GeOF → GeO + F (gas phase); CCSD(T)//ωB97X-D3(BJ) (remark: not checked against measurements); bond dissociation energy at 0 K 2.47 eV
elemental silicon (Si) (Fd-3m), in compression along [111], other stresses relaxed; r²SCAN; distance between the Si-Si neighbours that the load stretches most (at 0% compressive strain) 2.356 Å; distance between the Si-Si neighbours that the load stretches most (at 0.8% compressive strain) 2.354 Å; distance between the Si-Si neighbours that the load stretches most (at 2% compressive strain) 2.351 Å; distance between the Si-Si neighbours that the load stretches most (at 4% compressive strain) 2.348 Å; distance between the Si-Si neighbours that the load stretches most (at 6% compressive strain) 2.344 Å; distance between the Si-Si neighbours that the load stretches most (at 8% compressive strain) 2.341 Å
the gas-phase protolysis Mo(CH2CHCH2)Cp(CO)2 + HCOOH → Mo(HCOO)Cp(CO)2 + CH3CHCH2; ωB97M-V//ωB97X-D3(BJ) (remark: this method missed its lab check on activation energies; a lower saddle may exist); activation enthalpy at 298 K (from separated reactants, singlet path) 111.5 kJ/mol
reaction Ti(N(CH3)2)2Cl2(g) + 4 SiHCl3(g) → TiSi2(s) + 2 SiCl4(g) + 2 CH3NCH2(g) + 6 HCl(g); rev-vdW-DF2 (remark: this method missed its lab check, putting depositions too far uphill); electronic reaction energy 7.46 eV; reaction free energy with each gas at 1 bar (200 °C) 4.06 eV; reaction free energy with each gas at 1 bar (300 °C) 3.44 eV; reaction free energy with each gas at 1 bar (400 °C) 2.82 eV
uncovered (0001) face of ruthenium, surface Ru atom (bonded to 9 Ru, and to C of the adsorbate; 0.1 Å above the adsorbate-free surface's top heavy atom; one of 2 alike) beside the adsorbed product of the step W(CO)5* → W(CO)4* + CO* (earlier: W(CO)6 dissociates at its bond to CO), coverage 0.99 per nm²; PBEsol ΔSCF on r2SCAN+rVV10 geometries (remark: its lab check passed, but had no case like this; the product may have lower forms); core-level Ru 3d5/2 binding energy (from the Fermi level, calibrated to one measured line) 279.85 eV; core-level Ru 3d5/2 binding-energy shift (relative to the substrate's own line) -0.14 eV
SiO2(101) (α-cristobalite, single SiOH: 4.9 nm⁻²), Ga atom (in C6H19GaN3; bonded to 3 N, and to O of the surface) of reacted Ga(NMe2)3 (turned into C6H19GaN3 (with H from the slab, on O)), coverage 0.61 per nm²; PBEsol ΔSCF on r2SCAN+rVV10 geometries (remark: not checked against measurements; other products may be lower); core-level Ga 2p3/2 binding-energy shift (relative to Ga bonded to 3 N in gaseous Ga(NMe2)3) 0.51 eV
silicon dangling bond with two N neighbors and one O neighbor, near the interface between Si(001) and Si4O5N2, 1.9 Å into the amorphous Si4O5N2 from interface 1, total charge 0, reaction: Si-H + HF → Si-F + H2; r2SCAN + harmonic transition-state theory (remark: one path at one site in one model; only H's modes are counted; no tunnelling; not checked against measurements); kinetic isotope effect on the forward rate, hydrogen over deuterium (at 125 °C) 3.3; kinetic isotope effect on the forward rate, hydrogen over deuterium (at 400 °C) 2.3; kinetic isotope effect on the reverse rate, hydrogen over deuterium (at 125 °C) 1.3; kinetic isotope effect on the reverse rate, hydrogen over deuterium (at 400 °C) 1.6
(001)-oriented tetragonal SrTiO3 with a clean TiO2-terminated surface, etch step *TiF2 + HF(g) → *TiF2-F + H (on 1 O) (HF splitting its H-F bond; once the site has reacted with 2 HF), 1.21 nm² cell; ωB97M-V//r2SCAN+rVV10 (remark: not checked against measurements; the reference surface relaxed to a lower form); adsorption energy before reaction (negative if bound) -0.46 eV
gaseous WBr; ωB97M(2)//PBE0-D3(BJ); energy of the broken-symmetry quartet relative to the sextet 74.5 kJ/mol
Cl_O in a-InGaZnO4, at an O site originally bonded to Ga at 1.83 Å, Zn at 1.93 Å, Zn at 1.96 Å; HSE (remark: a learned potential made the glass; not checked against measurements; one site in one model); reaction energy of filling the O vacancy (negative if favourable) (from ½Cl2, charge 0 when empty and +1 when filled, Fermi level at the conduction band minimum) -2.40 eV; reaction energy of filling the O vacancy (negative if favourable) (from ½Cl2, charge +2 when empty and +1 when filled, Fermi level at the conduction band minimum) -1.79 eV
(0001)-oriented 4H-SiC whose topmost Si atoms each carry one OH, tetrakis(dimethylamido)hafnium adsorbed, 0.98 nm² cell; rev-vdW-DF2//r2SCAN+rVV10 (remark: not checked against measurements; on the hexagonally stacked one of this polytype's two terraces); molecular adsorption energy (negative if bound) -0.68 eV
bixbyite indium sesquioxide, In-site Zn complexed with the H interstitial, charge 0, on the In site with 6 O at 2.13 to 2.23 Å, atom: In with 6 O at 2.12 to 2.50 Å, 3.4 Å from the defect; PBEsol ΔSCF on r2SCAN geometries (remark: such values missed their lab check, which had only other elements); core-level In 3d binding-energy shift (relative to the same site in the perfect crystal) 0.22 eV; core-level In 3d binding-energy shift (relative to the mean over In's sites in the perfect crystal) 0.23 eV
amorphous indium gallium zinc oxide with an atomic ratio of In:Ga:Zn = 4:2:3, O atom (bonded to 1 In, 1 Ga and 1 Zn; 2.75 Å from the defect) at an O vacancy holding one H (charge -1; as H on metal; the missing O was bonded to 3 In and 1 Zn; nearest metals In at 1.9 Å, In at 2.2 Å, In at 2.2 Å, In at 2.4 Å and Zn at 2.9 Å); LAK on r2SCAN geometries (remark: such values missed their lab check; a learned potential made the glass; it may ionize in a larger cell; metals trap two of the electrons, and in HSE06 such forms are almost never as stable as charge +1); quadrupole coupling C_Q of ¹⁷O 4.40 MHz
amorphous WO3 slab with a surface OH density of 4.1 per nm², modeling the native oxide on tungsten, reaction O-H* + MoCp2H2 → O-MoH(C5H5)2* + H2 (MoCp2H2 = bis(cyclopentadienyl)dihydridomolybdenum), 1.46 nm² cell, gas at 10 Pa; transition-state theory on optB88-vdW//r2SCAN+rVV10 (remark: r2SCAN+rVV10 missed its lab check on sticking probabilities; an upper limit; from a constrained structure, not a true saddle; its electronic state is in doubt; one patch of a glass that a learned potential made; with estimated vibrations); log10 of the net rate per site in s⁻¹, ignoring competing reactions (150 °C) -15.9; log10 of the net rate per site in s⁻¹, ignoring competing reactions (250 °C) -11.1; log10 of the net rate per site in s⁻¹, ignoring competing reactions (350 °C) -9.4; log10 of the net rate per site in s⁻¹, ignoring competing reactions (450 °C) -8.3
gaseous HfClBr3, name: tribromochlorohafnium; B2GP-PLYP-D3(BJ)//ωB97X-D3(BJ) (remark: not checked against measurements); vertical ionization energy 10.75 eV; adiabatic ionization energy 10.49 eV; vertical electron affinity 0.65 eV; adiabatic electron affinity 1.17 eV; anion vertical detachment energy 2.12 eV
initially bare RuAl(110), after adsorbing 1.0 Cl per nm², reaction HCl(g) → Cl(surface) + 1/2 H2(g), 1.00 nm² cell; rev-vdW-DF2//r2SCAN+rVV10 (remark: r2SCAN+rVV10 missed its lab check; r2SCAN+rVV10's magnetism here may be an artefact); mean reaction energy (from zero up to this coverage) -1.41 eV
MoOBr3* → MoOBr2* + Br* on the Si-terminated tetragonal MoSi2(112) surface; harmonic transition-state theory on RPBE//rev-vdW-DF2; log10 of the forward rate constant in s⁻¹ (200 °C) 8.8; log10 of the forward rate constant in s⁻¹ (300 °C) 9.4; log10 of the forward rate constant in s⁻¹ (400 °C) 9.8; log10 of the backward rate constant in s⁻¹ (300 °C, per site at unit coverages) 2.7
tetragonal (P42/nmc) Hf0.75Zr0.25O2 with uncompensated vacancies on 6.25% of the O sites, stress-free, one quasi-random Hf24Zr8O60 cell; r2SCAN+rVV10; density 9.404 g/cm³
SiO2-on-silicon system with (001) substrate orientation, Si atom (bonded to 3 O at 1.62 to 1.64 Å and 1 Si at 2.48 Å; 1.2 Å from the defect's centre; 2.9 Å into the amorphous SiO2 from the interface) at an O vacancy (charge 0; 3.9 Å into the amorphous SiO2 from the interface) in a stack; HSE06 ΔSCF (remark: atoms' shifts narrowly missed their lab check; one small model of the interface; the frozen core made Si's shifts 12% too large in test molecules); core-level Si 2p binding-energy shift (relative to the same atom without the defect) -0.44 eV
wurtzite-type AlN with calcium substituted on 16.7% and silicon on 16.7% of the cation sites, (0001) film at +3% biaxial strain, one quasi-random Al32Ca8Si8N48 cell; r2SCAN+rVV10 (remark: this method missed its lab check); electromechanical coupling kt² 10.8 %
cobalt disilicide (CoSi2) (Fm-3m), freestanding [100]-oriented nanowire, 1.2 nm in diameter,, 48 atoms per repeat, as Co16Si32; r²SCAN (remark: magnetic here, unlike the bulk, perhaps spuriously; functionals differ widely on its moments; its moments gain little, and may vanish with more k-points); largest atomic magnetic moment 1.06 μB; lowest atomic magnetic moment (negative if opposed to the largest) -0.13 μB; net sum of the atomic magnetic moments (per 48-atom cell) 3.73 μB
gaseous (3-dimethylaminopropyl)dimethylindium (InMe2(dmp)), In atom (bonded to 3 C and N), isolated molecule; PBEsol ΔSCF on r2SCAN+rVV10 geometries (remark: its lab check passed, but lacked some of these elements); core-level In 3d5/2 binding-energy shift (relative to In bonded to 3 C in gaseous InMe3) -1.35 eV
Si–O bond-breaking reaction of the SiO2 model cluster SiF3-OSiH3 with HO2⁻ (O–O bond retained) in water, 3 further explicit waters, etchant at 1 mol/L, associative path; DLPNO-CCSD(T)/CBS//B3LYP-D4 plus ωB97M-V/SMD solvation (remark: this method missed its lab check); Gibbs energy of the reactant complex relative to the separated reactants (25 °C) 22.9 kJ/mol; Gibbs energy of the first intermediate relative to the separated reactants (adduct, 25 °C) -49.1 kJ/mol; Gibbs energy of the second transition state relative to the separated reactants (Si-O forms, 25 °C) -31.0 kJ/mol; Gibbs energy of the second intermediate relative to the separated reactants (adduct, 25 °C) -34.7 kJ/mol; Gibbs energy of the third transition state relative to the separated reactants (3 H transfers, 25 °C) 2.3 kJ/mol; Gibbs energy of the third intermediate relative to the separated reactants (adduct, 25 °C) -37.3 kJ/mol
the reaction CH2CH* → CH2C* + H* on Rh(211); r2SCAN+rVV10//rev-vdW-DF2 (remark: not checked against measurements; the slab's lower magnetic state isn't used); reaction energy (each species adsorbed separately) -0.56 eV